Relaxed structures from a DFT study of the fcc Cu(111) / 28.6 O atoms per nm² / fcc Cu(111) junction

They can include metastable forms and reference structures, such as a clean host or a free molecule. Learned potentials proposed many of the starting structures, and made any amorphous part.

The stack (Cu120O19), relaxed in r2SCAN under constraints:
139
Lattice="8.7589 0 0 -4.3794 7.5854 0 0 0 37" pbc="T T F"
Cu 2.92 0 6.5
Cu 7.299 0 6.5
Cu 0.73 1.264 6.5
Cu 5.109 1.264 6.5
Cu -1.46 2.528 6.5
Cu 2.92 2.528 6.5
Cu 0.73 3.793 6.5
Cu 5.109 3.793 6.5
Cu -1.46 5.057 6.5
Cu 2.92 5.057 6.5
Cu -3.65 6.321 6.5
Cu 0.73 6.321 6.5
Cu 1.46 0 8.564
Cu 5.839 0 8.564
Cu -0.73 1.264 8.564
Cu 3.65 1.264 8.564
Cu 1.46 2.528 8.564
Cu 5.839 2.528 8.564
Cu -0.73 3.793 8.564
Cu 3.65 3.793 8.564
Cu -2.92 5.057 8.564
Cu 1.46 5.057 8.564
Cu -0.73 6.321 8.564
Cu 3.65 6.321 8.564
Cu 6.585 1.248 10.62
Cu 2.208 1.252 10.629
Cu 0.014 2.533 10.645
Cu 4.378 2.524 10.6
Cu 6.577 3.762 10.594
Cu 0.031 5.04 10.58
Cu 4.389 5.069 10.619
Cu -2.189 6.33 10.63
Cu 2.211 6.336 10.631
Cu -4.368 7.581 10.634
Cu -0.005 7.575 10.613
Cu 2.201 3.777 10.656
Cu -1.425 5.038 12.526
Cu 5.093 1.182 12.619
Cu 0.814 1.255 12.636
Cu 5.046 3.865 12.617
Cu 0.76 6.343 12.62
Cu -1.41 2.529 12.693
Cu 2.918 2.539 12.692
Cu 0.767 3.825 12.735
Cu 2.889 5.057 12.685
Cu 5.119 6.296 12.703
Cu -1.434 7.516 12.747
Cu 2.919 7.521 12.761
O 5.706 2.561 13.811
O -0.549 1.173 13.958
O 2.683 1.25 14.284
O -0.378 4.344 14.37
O -3.608 6.32 14.668
Cu -1.853 5.586 14.784
Cu 4.203 0.488 15.036
Cu 0.818 5.689 15.024
Cu 3.715 5.236 15.109
Cu 2.448 2.825 15.21
Cu -0.482 2.872 15.516
Cu 5.337 3.071 15.498
Cu 0.072 0.169 15.651
O 1.337 7.325 15.736
O 2.247 4.489 15.933
O -0.523 1.51 16.795
O -1.713 5.639 16.779
O 5.205 3.529 17.263
Cu 5.217 5.583 17.294
Cu 6.733 2.414 17.481
Cu 1.113 7.159 17.527
Cu -1.612 7.258 17.627
Cu 1.088 1.695 17.661
Cu 3.881 2.401 17.738
Cu -0.458 4.629 17.679
Cu 2.357 4.693 17.996
O 3.678 5.976 18.229
O 2.69 1.279 18.507
O 0.872 3.62 18.46
O 6.534 2.216 19.447
O 1.036 7.059 19.379
Cu 4.996 6.214 19.583
Cu -0.506 6.211 19.979
Cu -0.712 1.454 20.109
Cu -2.108 3.92 20.098
Cu 4.94 1.097 20.223
Cu 2.316 6.007 20.238
Cu 0.548 3.829 20.344
O 0.736 0.434 20.485
Cu 2.194 1.627 20.451
O -2.182 5.692 20.608
O 3.875 2.443 20.985
O 3.818 5.337 21.123
Cu 3.12 3.878 22.296
Cu 1.003 0.166 22.426
Cu 5.436 2.633 22.379
Cu -1.118 3.845 22.404
Cu 0.974 5.169 22.38
Cu 5.436 5.154 22.397
Cu -1.173 6.426 22.425
Cu 5.406 0.068 22.476
Cu 7.538 1.376 22.513
Cu 1 2.647 22.467
Cu 3.18 6.502 22.536
Cu 3.258 1.316 22.557
Cu 4.648 3.903 24.437
Cu 2.465 0.093 24.485
Cu 6.852 0.095 24.527
Cu 0.285 1.362 24.511
Cu 4.682 1.376 24.525
Cu 2.479 2.647 24.492
Cu 6.834 2.652 24.485
Cu 0.283 3.897 24.492
Cu -1.918 5.147 24.463
Cu 2.464 5.14 24.477
Cu 0.268 6.418 24.483
Cu 4.685 6.425 24.488
Cu 3.929 0.097 26.546
Cu 8.308 0.097 26.546
Cu 1.739 1.361 26.546
Cu 6.118 1.361 26.546
Cu -0.451 2.626 26.546
Cu 3.929 2.626 26.546
Cu 1.739 3.89 26.546
Cu 6.118 3.89 26.546
Cu -0.451 5.154 26.546
Cu 3.929 5.154 26.546
Cu -2.64 6.418 26.546
Cu 1.739 6.418 26.546
Cu 1.009 0.097 28.61
Cu 5.389 0.097 28.61
Cu 3.199 1.361 28.61
Cu 7.578 1.361 28.61
Cu 1.009 2.626 28.61
Cu 5.389 2.626 28.61
Cu -1.181 3.89 28.61
Cu 3.199 3.89 28.61
Cu 1.009 5.154 28.61
Cu 5.389 5.154 28.61
Cu -1.181 6.418 28.61
Cu 3.199 6.418 28.61

One of the parted halves (Cu54O5), relaxed in r2SCAN with the first 24 atoms held:
59
Lattice="8.7589 0 0 -4.3794 7.5854 0 0 0 37" pbc="T T F"
Cu 2.92 0 6.5
Cu 7.299 0 6.5
Cu 0.73 1.264 6.5
Cu 5.109 1.264 6.5
Cu -1.46 2.528 6.5
Cu 2.92 2.528 6.5
Cu 0.73 3.793 6.5
Cu 5.109 3.793 6.5
Cu -1.46 5.057 6.5
Cu 2.92 5.057 6.5
Cu -3.65 6.321 6.5
Cu 0.73 6.321 6.5
Cu 1.46 0 8.564
Cu 5.839 0 8.564
Cu -0.73 1.264 8.564
Cu 3.65 1.264 8.564
Cu 1.46 2.528 8.564
Cu 5.839 2.528 8.564
Cu -0.73 3.793 8.564
Cu 3.65 3.793 8.564
Cu -2.92 5.057 8.564
Cu 1.46 5.057 8.564
Cu -0.73 6.321 8.564
Cu 3.65 6.321 8.564
Cu -0.005 0.021 10.644
Cu 4.391 0.021 10.61
Cu 2.178 1.274 10.618
Cu 0.02 2.523 10.642
Cu 4.398 2.512 10.619
Cu -2.155 3.785 10.603
Cu 2.21 3.805 10.635
Cu 4.378 5.047 10.608
Cu 0.018 5.058 10.604
Cu -2.169 6.313 10.585
Cu 2.224 6.321 10.606
Cu 6.558 1.255 10.714
Cu 2.921 2.557 12.632
Cu 5.193 3.807 12.59
Cu -3.58 6.289 12.57
Cu 0.714 6.372 12.573
Cu -1.461 7.558 12.59
Cu -1.429 2.538 12.698
Cu 0.743 3.768 12.665
Cu -1.41 5.054 12.671
Cu 0.725 1.226 12.755
Cu 5.107 1.303 12.817
Cu 2.99 5.009 12.779
Cu 2.943 7.575 12.766
O 2.096 6.273 13.999
O 4.297 1.49 14.601
Cu 2.529 1.205 14.708
Cu 0.774 5.243 14.719
Cu 4.341 3.298 14.779
O 0.722 0.969 14.875
Cu -0.021 2.645 14.896
Cu 4.766 6.752 14.881
Cu -2.228 4.66 15.061
O 4.742 4.99 15.294
O -0.521 4.269 15.509

One of the parted halves (Cu74O14), relaxed in r2SCAN with the first 24 atoms held:
88
Lattice="8.7589 0 0 -4.3794 7.5854 0 0 0 37" pbc="T T F"
Cu 2.751 0.009 28.291
Cu 7.131 0.009 28.291
Cu 0.562 1.274 28.291
Cu 4.941 1.274 28.291
Cu 2.751 2.538 28.291
Cu 7.131 2.538 28.291
Cu 0.562 3.802 28.291
Cu 4.941 3.802 28.291
Cu -1.628 5.066 28.291
Cu 2.751 5.066 28.291
Cu 0.562 6.33 28.291
Cu 4.941 6.33 28.291
Cu 4.211 0.009 30.355
Cu 8.59 0.009 30.355
Cu 2.021 1.274 30.355
Cu 6.401 1.274 30.355
Cu -0.168 2.538 30.355
Cu 4.211 2.538 30.355
Cu 2.021 3.802 30.355
Cu 6.401 3.802 30.355
Cu -0.168 5.066 30.355
Cu 4.211 5.066 30.355
Cu -2.358 6.33 30.355
Cu 2.021 6.33 30.355
Cu 4.808 6.553 16.276
Cu 6.955 3.023 16.445
O 3.066 6.003 16.435
O -0.072 3.582 16.545
O -2.272 7.193 16.585
O 5.295 2.355 16.726
Cu 2.932 4.496 17.435
Cu 2.319 1.166 17.486
Cu 0.043 5.107 17.535
Cu 5.116 0.779 17.611
Cu -0.045 2.161 17.716
Cu 3.137 7.267 17.768
Cu 5.302 3.761 17.986
Cu -2.436 5.988 18.026
O 2.645 2.846 18.281
O 0.355 6.724 18.443
O 8.193 0.907 18.998
Cu 1.308 3.343 19.464
Cu 3.867 2.367 19.598
Cu 1.705 6.19 19.607
Cu 1.067 0.257 19.731
Cu -1.809 4.434 19.667
Cu 4.656 5.28 19.679
Cu -1.002 7.182 19.743
Cu 6.647 1.456 19.829
O -0.18 3.796 20.465
O 3.086 5.637 20.74
O 5.184 1.954 20.852
Cu -2.493 6.32 21.398
Cu 2.457 1.093 21.505
Cu 0.135 5.203 21.588
Cu -0.517 2.466 21.668
Cu 2.844 4.09 21.738
Cu 4.986 0.369 21.796
Cu 5.515 3.538 21.773
Cu 3.386 7.131 21.783
O 2.674 2.543 22.748
O 7.843 1.095 22.794
O 5.75 5.089 22.762
O 0.577 6.432 22.866
Cu 4.259 2.541 24.077
Cu 4.194 5.072 24.102
Cu 2.004 1.248 24.177
Cu 6.367 1.293 24.166
Cu -0.163 2.564 24.226
Cu 2.001 3.815 24.206
Cu 6.431 3.796 24.199
Cu -0.174 5.025 24.208
Cu 2.103 6.306 24.169
Cu -2.335 6.37 24.181
Cu 4.177 0.057 24.262
Cu 4.253 7.583 24.254
Cu 1.319 0.016 26.227
Cu 5.69 0.008 26.241
Cu 3.493 1.292 26.232
Cu 1.295 2.539 26.249
Cu 5.663 2.532 26.192
Cu -0.892 3.806 26.234
Cu 3.5 3.807 26.209
Cu 1.307 5.064 26.236
Cu 5.675 5.065 26.24
Cu 3.492 6.313 26.216
Cu 7.862 1.268 26.263
Cu -0.896 6.329 26.253

One of the parted halves (Cu54O4), relaxed in r2SCAN with the first 24 atoms held:
58
Lattice="8.7589 0 0 -4.3794 7.5854 0 0 0 37" pbc="T T F"
Cu 2.92 0 6.5
Cu 7.299 0 6.5
Cu 0.73 1.264 6.5
Cu 5.109 1.264 6.5
Cu -1.46 2.528 6.5
Cu 2.92 2.528 6.5
Cu 0.73 3.793 6.5
Cu 5.109 3.793 6.5
Cu -1.46 5.057 6.5
Cu 2.92 5.057 6.5
Cu -3.65 6.321 6.5
Cu 0.73 6.321 6.5
Cu 1.46 0 8.564
Cu 5.839 0 8.564
Cu -0.73 1.264 8.564
Cu 3.65 1.264 8.564
Cu 1.46 2.528 8.564
Cu 5.839 2.528 8.564
Cu -0.73 3.793 8.564
Cu 3.65 3.793 8.564
Cu -2.92 5.057 8.564
Cu 1.46 5.057 8.564
Cu -0.73 6.321 8.564
Cu 3.65 6.321 8.564
Cu 0.024 0.004 10.619
Cu 4.4 0.006 10.613
Cu 2.19 1.26 10.603
Cu 6.574 1.289 10.625
Cu 2.184 3.788 10.582
Cu 4.395 5.038 10.603
Cu -0.014 5.054 10.644
Cu -2.166 6.32 10.624
Cu 2.203 6.324 10.58
Cu -0.002 2.517 10.656
Cu 4.415 2.536 10.651
Cu -2.166 3.787 10.683
Cu 2.981 0.053 12.643
Cu 2.939 2.57 12.587
Cu 2.907 5.05 12.6
Cu 0.774 6.298 12.638
Cu 5.032 6.345 12.616
Cu 2.928 7.57 12.578
Cu 0.789 1.242 12.739
Cu 5.118 1.249 12.729
Cu 0.753 3.805 12.655
Cu -1.44 2.502 12.761
Cu 5.077 3.754 12.766
Cu -1.4 5.069 12.771
O 5.765 5.108 13.947
Cu -2.344 6.731 14.618
Cu 2.613 1.453 14.719
O 7.31 2.337 14.681
Cu -0.07 7.332 14.734
Cu 6.719 0.652 14.826
Cu 0.303 2.664 14.845
Cu 1.829 4.914 14.858
O 2.016 3.135 15.227
O 1.572 6.666 15.283

One of the parted halves (Cu74O15), relaxed in r2SCAN with the first 24 atoms held:
89
Lattice="8.7589 0 0 -4.3794 7.5854 0 0 0 37" pbc="T T F"
Cu 2.751 0.009 28.291
Cu 7.131 0.009 28.291
Cu 0.562 1.274 28.291
Cu 4.941 1.274 28.291
Cu 2.751 2.538 28.291
Cu 7.131 2.538 28.291
Cu 0.562 3.802 28.291
Cu 4.941 3.802 28.291
Cu -1.628 5.066 28.291
Cu 2.751 5.066 28.291
Cu 0.562 6.33 28.291
Cu 4.941 6.33 28.291
Cu 4.211 0.009 30.355
Cu 8.59 0.009 30.355
Cu 2.021 1.274 30.355
Cu 6.401 1.274 30.355
Cu -0.168 2.538 30.355
Cu 4.211 2.538 30.355
Cu 2.021 3.802 30.355
Cu 6.401 3.802 30.355
Cu -0.168 5.066 30.355
Cu 4.211 5.066 30.355
Cu -2.358 6.33 30.355
Cu 2.021 6.33 30.355
Cu 7.057 2.375 16.116
Cu 4.814 6.08 16.084
O -2.234 6.699 16.283
O 5.361 1.735 16.362
O -0.001 3.004 16.363
O 3.099 5.491 16.36
Cu 2.323 0.658 17.213
Cu 5.135 0.218 17.344
Cu 2.926 3.941 17.289
Cu 0.139 4.539 17.33
Cu -0.035 1.705 17.658
Cu 5.413 2.989 17.702
Cu -2.262 5.503 17.669
Cu 3.208 6.735 17.701
O 2.594 2.28 18.1
O 0.327 6.195 18.217
O 8.219 0.418 18.914
O 5.993 4.252 18.956
Cu 3.88 1.839 19.357
Cu 1.408 2.781 19.441
Cu 1.637 5.633 19.408
Cu -0.879 6.512 19.629
Cu 6.662 1.014 19.693
Cu 4.405 4.682 19.766
Cu -1.314 3.701 19.935
Cu -3.551 7.345 19.957
O 5.184 1.589 20.633
O 2.818 4.955 20.66
O 0.244 3.223 20.812
O -2.145 6.745 20.99
Cu 5 0.066 21.642
Cu 3.249 6.437 21.705
Cu 2.447 0.806 21.834
Cu -0.425 1.827 21.796
Cu 0.437 4.751 21.824
Cu 5.886 2.81 21.998
Cu 3.719 3.915 22.109
Cu -2.991 5.319 22.055
O 7.55 0.43 22.658
O 2.614 2.412 22.743
O 0.597 6.272 22.859
Cu 6.415 1.313 24.114
Cu 4.289 2.524 24.082
Cu 6.396 3.855 24.099
Cu 4.192 0.033 24.195
Cu 8.659 0.007 24.214
Cu -0.182 2.589 24.239
Cu 2.004 3.791 24.157
Cu -0.233 5.027 24.238
Cu 4.274 5.086 24.152
Cu 2.1 6.256 24.208
Cu -2.349 6.352 24.24
Cu 1.999 1.256 24.254
Cu 1.295 0.02 26.246
Cu 5.694 0.01 26.217
Cu 3.512 1.281 26.223
Cu 7.862 1.27 26.242
Cu 5.678 2.526 26.178
Cu -0.913 3.812 26.243
Cu 3.494 3.797 26.208
Cu 1.31 5.053 26.231
Cu 3.494 6.313 26.229
Cu 1.29 2.546 26.258
Cu 5.681 5.059 26.255
Cu -0.883 6.342 26.262

One of the parted halves (Cu54O6), relaxed in r2SCAN with the first 24 atoms held:
60
Lattice="8.7589 0 0 -4.3794 7.5854 0 0 0 37" pbc="T T F"
Cu 2.92 0 6.5
Cu 7.299 0 6.5
Cu 0.73 1.264 6.5
Cu 5.109 1.264 6.5
Cu -1.46 2.528 6.5
Cu 2.92 2.528 6.5
Cu 0.73 3.793 6.5
Cu 5.109 3.793 6.5
Cu -1.46 5.057 6.5
Cu 2.92 5.057 6.5
Cu -3.65 6.321 6.5
Cu 0.73 6.321 6.5
Cu 1.46 0 8.564
Cu 5.839 0 8.564
Cu -0.73 1.264 8.564
Cu 3.65 1.264 8.564
Cu 1.46 2.528 8.564
Cu 5.839 2.528 8.564
Cu -0.73 3.793 8.564
Cu 3.65 3.793 8.564
Cu -2.92 5.057 8.564
Cu 1.46 5.057 8.564
Cu -0.73 6.321 8.564
Cu 3.65 6.321 8.564
Cu 4.406 0.012 10.613
Cu 2.21 1.288 10.633
Cu 6.577 1.279 10.602
Cu 4.379 2.544 10.623
Cu 6.556 3.775 10.592
Cu -0.001 5.041 10.603
Cu -2.184 6.323 10.608
Cu 2.206 6.299 10.599
Cu -4.344 7.572 10.619
Cu -0.014 2.534 10.652
Cu 2.222 3.8 10.658
Cu 4.395 5.045 10.661
Cu 2.979 0.016 12.642
Cu 7.293 0.012 12.564
Cu -1.438 4.982 12.567
Cu 0.708 6.308 12.624
Cu 5.131 1.249 12.654
Cu 0.723 1.282 12.659
Cu 2.947 2.545 12.702
Cu 0.737 3.8 12.698
Cu 2.9 5.106 12.703
Cu -3.615 6.37 12.698
Cu -1.424 2.533 12.763
O 5.828 2.515 13.862
O -2.685 5.225 14.076
Cu 4.697 3.944 14.409
O 3.316 5.417 14.629
Cu 1.668 0.101 14.736
O 3.309 2.663 14.691
Cu 1.452 2.45 14.803
Cu -1.165 5.956 14.818
Cu 3.748 7.217 14.822
Cu 3.978 0.921 14.943
Cu 1.587 5.985 14.922
O 0.17 1.197 15.29
O 0.171 6.877 15.607

One of the parted halves (Cu74O13), relaxed in r2SCAN with the first 24 atoms held:
87
Lattice="8.7589 0 0 -4.3794 7.5854 0 0 0 37" pbc="T T F"
Cu 2.751 0.009 28.291
Cu 7.131 0.009 28.291
Cu 0.562 1.274 28.291
Cu 4.941 1.274 28.291
Cu 2.751 2.538 28.291
Cu 7.131 2.538 28.291
Cu 0.562 3.802 28.291
Cu 4.941 3.802 28.291
Cu -1.628 5.066 28.291
Cu 2.751 5.066 28.291
Cu 0.562 6.33 28.291
Cu 4.941 6.33 28.291
Cu 4.211 0.009 30.355
Cu 8.59 0.009 30.355
Cu 2.021 1.274 30.355
Cu 6.401 1.274 30.355
Cu -0.168 2.538 30.355
Cu 4.211 2.538 30.355
Cu 2.021 3.802 30.355
Cu 6.401 3.802 30.355
Cu -0.168 5.066 30.355
Cu 4.211 5.066 30.355
Cu -2.358 6.33 30.355
Cu 2.021 6.33 30.355
Cu 5.3 5.837 16.323
Cu 7.5 2.12 16.456
O 3.599 5.182 16.581
O -1.774 6.523 16.586
O 5.788 1.519 16.669
O 0.452 2.723 16.68
Cu 2.817 0.452 17.569
Cu 3.386 3.682 17.583
Cu 0.596 4.274 17.611
Cu 1.226 7.558 17.607
Cu 0.442 1.399 17.944
Cu 3.678 6.406 17.942
Cu 5.811 2.824 17.957
Cu -1.834 5.328 17.972
O 3.08 2.066 18.497
O 0.861 5.928 18.459
O -0.003 0.053 19.154
O 6.329 4.089 19.232
Cu 2.123 5.447 19.732
Cu 4.395 1.681 19.751
Cu 1.854 2.444 19.843
Cu -0.357 6.353 19.814
Cu 7.319 0.677 20.081
Cu -0.996 3.462 20.184
Cu 4.853 4.546 20.226
Cu -3.007 7.178 20.274
O 5.844 1.411 20.87
O 0.486 2.786 21.038
O 3.294 5.013 21.086
O -1.509 6.724 21.218
Cu 1.205 7.514 21.929
Cu 3.103 0.917 22.026
Cu 3.231 3.322 22.048
Cu 0.693 4.361 21.986
Cu -2.111 5.115 22.149
Cu 3.926 6.528 22.11
Cu 0.426 1.203 22.17
Cu 5.765 2.852 22.153
O 0.793 5.989 22.858
Cu 6.437 1.277 24.115
Cu 4.22 2.469 24.095
Cu 4.289 4.991 24.079
Cu 4.2 0.023 24.175
Cu 8.627 0.044 24.217
Cu 2.014 1.308 24.157
Cu -0.168 2.562 24.176
Cu 2.047 3.771 24.202
Cu 6.411 3.802 24.226
Cu -0.26 5.038 24.238
Cu 2.197 6.315 24.178
Cu -2.4 6.384 24.216
Cu 5.692 0.003 26.21
Cu 3.491 1.271 26.223
Cu 7.856 1.278 26.239
Cu 1.29 2.543 26.244
Cu 5.666 2.517 26.219
Cu 3.506 3.8 26.21
Cu 1.305 5.067 26.231
Cu -0.898 6.343 26.247
Cu 3.509 6.316 26.218
Cu 1.307 0.032 26.264
Cu -0.892 3.803 26.255
Cu 5.678 5.071 26.25

One of the parted halves (Cu80O17), relaxed in r2SCAN with the first 24 atoms held:
97
Lattice="8.7589 0 0 -4.3794 7.5854 0 0 0 37" pbc="T T F"
Cu 2.92 0 6.5
Cu 7.299 0 6.5
Cu 0.73 1.264 6.5
Cu 5.109 1.264 6.5
Cu -1.46 2.528 6.5
Cu 2.92 2.528 6.5
Cu 0.73 3.793 6.5
Cu 5.109 3.793 6.5
Cu -1.46 5.057 6.5
Cu 2.92 5.057 6.5
Cu -3.65 6.321 6.5
Cu 0.73 6.321 6.5
Cu 1.46 0 8.564
Cu 5.839 0 8.564
Cu -0.73 1.264 8.564
Cu 3.65 1.264 8.564
Cu 1.46 2.528 8.564
Cu 5.839 2.528 8.564
Cu -0.73 3.793 8.564
Cu 3.65 3.793 8.564
Cu -2.92 5.057 8.564
Cu 1.46 5.057 8.564
Cu -0.73 6.321 8.564
Cu 3.65 6.321 8.564
Cu 4.397 0.021 10.602
Cu 2.179 1.278 10.594
Cu -0.001 2.529 10.615
Cu 4.388 2.523 10.624
Cu 2.194 3.804 10.621
Cu 6.573 3.776 10.632
Cu 4.4 5.035 10.639
Cu 0.014 5.057 10.588
Cu -2.179 6.319 10.595
Cu 2.21 6.326 10.638
Cu 6.601 1.24 10.667
Cu -4.375 7.579 10.658
Cu 2.979 0.076 12.577
Cu 2.913 2.54 12.647
Cu -1.429 5.022 12.621
Cu -3.592 6.241 12.63
Cu 0.684 6.339 12.608
Cu 0.715 1.324 12.677
Cu 5.142 1.254 12.722
Cu -1.431 2.512 12.732
Cu 0.704 3.818 12.692
Cu 2.947 4.989 12.658
Cu 5.152 3.708 12.766
Cu 2.93 7.564 12.828
O -2.494 7.087 14.108
O 3.192 6.032 14.287
Cu 4.219 2.287 14.732
Cu 1.364 2.726 14.736
Cu 1.413 5.192 14.659
Cu 6.467 1.47 14.779
Cu -0.81 3.954 14.784
Cu 4.634 5.056 14.923
Cu -0.855 6.822 14.916
Cu 0.54 0.309 15.038
O -2.532 4.431 15.692
O 0.68 6.57 15.898
O 7.858 0.915 15.998
O 2.822 2.598 16.003
Cu 5.765 3.113 16.891
Cu -2.411 5.784 16.95
Cu 5.166 0.391 17.048
Cu -0.291 2.319 16.988
Cu 0.357 5.155 17.017
Cu 2.443 1.155 17.059
Cu 3.009 4.075 17.076
Cu 3.367 7.106 17.197
O 0.175 3.691 18.115
O -2.314 7.251 18.072
O 5.414 1.824 18.173
O 3.129 5.561 18.177
Cu 6.96 1.42 19.149
Cu -1.335 4.134 19.065
Cu 4.578 5.044 19.188
Cu 1.682 6.112 19.217
Cu 0.77 0.289 19.258
Cu 1.464 3.129 19.3
Cu -0.951 6.938 19.296
Cu 4.049 2.208 19.361
O 6.042 4.543 20.19
O -0.391 1.199 20.305
O 0.357 6.452 20.492
O 2.721 2.683 20.56
Cu -2.583 6.08 21.204
Cu 4.76 0.529 21.399
Cu 2.2 1.133 21.408
Cu 5.651 3.164 21.367
Cu 7.143 1.131 21.683
Cu 3.111 4.094 21.69
Cu 1.717 6.105 21.734
O 5.57 1.758 22.491
O -2.768 7.388 22.454
Cu 4.317 6.686 22.608
O 2.991 5.49 22.848

One of the parted halves (Cu48O2), relaxed in r2SCAN with the first 24 atoms held:
50
Lattice="8.7589 0 0 -4.3794 7.5854 0 0 0 37" pbc="T T F"
Cu 2.751 0.009 28.291
Cu 7.131 0.009 28.291
Cu 0.562 1.274 28.291
Cu 4.941 1.274 28.291
Cu 2.751 2.538 28.291
Cu 7.131 2.538 28.291
Cu 0.562 3.802 28.291
Cu 4.941 3.802 28.291
Cu -1.628 5.066 28.291
Cu 2.751 5.066 28.291
Cu 0.562 6.33 28.291
Cu 4.941 6.33 28.291
Cu 4.211 0.009 30.355
Cu 8.59 0.009 30.355
Cu 2.021 1.274 30.355
Cu 6.401 1.274 30.355
Cu -0.168 2.538 30.355
Cu 4.211 2.538 30.355
Cu 2.021 3.802 30.355
Cu 6.401 3.802 30.355
Cu -0.168 5.066 30.355
Cu 4.211 5.066 30.355
Cu -2.358 6.33 30.355
Cu 2.021 6.33 30.355
O 0.566 1.288 23.057
O -1.625 5.081 23.056
Cu 2.109 1.292 24.111
Cu 6.359 3.744 24.111
Cu -0.082 5.085 24.111
Cu 4.169 7.536 24.111
Cu 4.255 0.029 24.24
Cu 6.379 1.255 24.237
Cu 4.227 2.533 24.234
Cu -0.177 2.574 24.188
Cu 2.065 3.822 24.24
Cu 4.189 5.048 24.237
Cu 2.037 6.325 24.234
Cu -2.366 6.367 24.187
Cu 1.297 0.013 26.206
Cu 3.461 1.269 26.231
Cu 7.869 1.278 26.244
Cu 1.294 2.54 26.245
Cu 5.698 2.558 26.231
Cu -0.893 3.806 26.206
Cu 1.271 5.061 26.231
Cu 5.679 5.071 26.244
Cu -0.896 6.332 26.244
Cu 3.509 6.351 26.231
Cu 5.682 0.006 26.268
Cu 3.492 3.799 26.268

One of the parted halves (Cu80O16), relaxed in r2SCAN with the first 24 atoms held:
96
Lattice="8.7589 0 0 -4.3794 7.5854 0 0 0 37" pbc="T T F"
Cu 2.92 0 6.5
Cu 7.299 0 6.5
Cu 0.73 1.264 6.5
Cu 5.109 1.264 6.5
Cu -1.46 2.528 6.5
Cu 2.92 2.528 6.5
Cu 0.73 3.793 6.5
Cu 5.109 3.793 6.5
Cu -1.46 5.057 6.5
Cu 2.92 5.057 6.5
Cu -3.65 6.321 6.5
Cu 0.73 6.321 6.5
Cu 1.46 0 8.564
Cu 5.839 0 8.564
Cu -0.73 1.264 8.564
Cu 3.65 1.264 8.564
Cu 1.46 2.528 8.564
Cu 5.839 2.528 8.564
Cu -0.73 3.793 8.564
Cu 3.65 3.793 8.564
Cu -2.92 5.057 8.564
Cu 1.46 5.057 8.564
Cu -0.73 6.321 8.564
Cu 3.65 6.321 8.564
Cu 2.21 1.261 10.63
Cu 6.586 1.266 10.606
Cu 0.02 2.535 10.6
Cu 4.38 2.514 10.601
Cu -2.172 3.796 10.614
Cu 0.021 5.066 10.646
Cu 4.372 5.054 10.616
Cu -2.162 6.327 10.615
Cu 2.192 6.31 10.645
Cu -4.366 7.583 10.603
Cu 0.004 7.577 10.628
Cu 2.197 3.799 10.654
Cu 7.346 0.022 12.637
Cu 0.72 1.296 12.642
Cu 5.14 3.727 12.601
Cu 5.119 6.28 12.585
Cu 2.964 0.059 12.741
Cu 5.159 1.255 12.661
Cu -1.438 2.51 12.672
Cu 2.94 2.534 12.7
Cu 0.711 3.801 12.731
Cu -1.447 5.038 12.673
Cu 2.943 5.055 12.731
Cu 0.732 6.347 12.739
O -2.461 6.604 14.145
O 3.184 5.272 14.64
Cu 5.96 0.103 14.711
Cu 3.943 1.416 14.741
Cu 1.29 2.482 14.707
Cu -0.801 3.748 14.736
Cu -3.972 7.447 14.811
Cu 4.585 4.187 14.935
Cu 1.327 5.082 14.89
Cu -0.725 6.326 14.972
O 6.197 3.566 15.566
O 7.634 0.385 15.695
O 2.616 1.983 15.998
Cu -0.463 1.727 16.749
Cu -2.495 5.003 16.748
Cu 5.636 2.284 16.753
Cu 2.229 0.452 16.912
Cu 0.041 4.763 16.895
Cu 3.108 6.541 16.878
Cu 0.491 7.075 16.891
Cu 2.85 3.47 17.044
O -2.61 6.51 17.824
O 0.071 3.09 17.86
O 5.205 1.011 18.001
O 3.017 5.05 17.995
Cu -1.46 3.439 18.826
Cu 6.807 0.771 18.931
Cu 1.499 5.55 18.939
Cu -1.138 6.199 18.929
Cu 4.425 4.426 19.009
Cu 1.292 2.481 19.085
Cu -3.815 7.208 19.058
Cu 3.867 1.534 19.158
O 5.908 3.852 19.954
O 8.229 0.632 20.093
O 0.152 5.853 20.202
O 2.537 2.012 20.352
Cu -2.753 5.391 20.975
Cu 5.479 2.5 21.146
Cu 2.003 0.47 21.202
Cu 0.21 7.482 21.161
Cu 1.5 5.439 21.435
Cu 6.99 0.506 21.461
Cu 2.921 3.441 21.455
O -2.96 6.701 22.217
O 5.405 1.095 22.277
Cu 4.109 6.032 22.337
O 2.763 4.858 22.579

One of the parted halves (Cu48O3), relaxed in r2SCAN with the first 24 atoms held:
51
Lattice="8.7589 0 0 -4.3794 7.5854 0 0 0 37" pbc="T T F"
Cu 2.751 0.009 28.291
Cu 7.131 0.009 28.291
Cu 0.562 1.274 28.291
Cu 4.941 1.274 28.291
Cu 2.751 2.538 28.291
Cu 7.131 2.538 28.291
Cu 0.562 3.802 28.291
Cu 4.941 3.802 28.291
Cu -1.628 5.066 28.291
Cu 2.751 5.066 28.291
Cu 0.562 6.33 28.291
Cu 4.941 6.33 28.291
Cu 4.211 0.009 30.355
Cu 8.59 0.009 30.355
Cu 2.021 1.274 30.355
Cu 6.401 1.274 30.355
Cu -0.168 2.538 30.355
Cu 4.211 2.538 30.355
Cu 2.021 3.802 30.355
Cu 6.401 3.802 30.355
Cu -0.168 5.066 30.355
Cu 4.211 5.066 30.355
Cu -2.358 6.33 30.355
Cu 2.021 6.33 30.355
O 5.693 5.043 23.042
O 2.757 2.565 23.071
O 0.549 6.35 23.072
Cu 1.984 1.24 24.133
Cu 4.29 2.519 24.135
Cu 6.447 3.73 24.127
Cu -0.182 4.997 24.132
Cu 4.184 5.095 24.145
Cu -2.358 6.378 24.145
Cu 2.084 6.354 24.129
Cu 8.589 0.028 24.249
Cu 4.2 0.051 24.204
Cu 2.002 3.84 24.2
Cu 6.448 1.27 24.265
Cu -0.177 2.503 24.261
Cu 1.33 0.02 26.218
Cu 3.495 1.285 26.221
Cu 5.669 2.543 26.225
Cu -0.891 3.812 26.222
Cu 3.489 3.813 26.234
Cu 1.284 5.067 26.217
Cu -0.903 6.334 26.235
Cu 3.462 6.31 26.217
Cu 5.67 0.008 26.262
Cu 7.877 1.258 26.281
Cu 1.302 2.544 26.26
Cu 5.678 5.066 26.254
